Within DFT-HSE06, Y on Hf's site next to a vacancy of O in HfO2 (space group Pca21) (charge +2, spin 1/2, on the O site with 3 Hf at a mean 2.10 Å, about C1 symmetry, nucleus: Hf with 7 O at 2.05 to 2.21 Å, 2.13 Å from the atom with the most spin) (remark: the electron may be partly the host's own; the isotropic part lacks core polarization) is found to have a Hf-177 isotropic HFCC of -22.6 MHz and a dipolar ¹⁷⁷Hf hyperfine coupling constant T (A∥ = a_iso + 2T) of 0.72 MHz.